Computed values

r2SCAN+rVV10 run on α-cristobalite SiO2(101) surface with 4.9 single silanol groups per nm², band of the antisymmetric C-H stretch of CH3 bonded to N (the 2nd highest in wavenumber of 3 such; 3 modes per cell) at the reacting site after the step Hf-O-H* + SiH(NMe2)3 → Hf-O-SiH(NMe2)2* + HNMe2 (earlier: HfCl4 binds at O-H and loses Cl as HCl, then H2O replaces the grafted group's Cl with OH, releasing HCl (three times)), 1.6 nm² cell (remark: such values missed their lab check in r2SCAN+rVV10; the product may have lower forms) finished: intensity-weighted ⟨ν̃_harm⟩ = 3053 cm^-1, Morse-corrected vibrational frequency = 2922 cm^-1, ω_harm (D in place of H) = 2261 cm^-1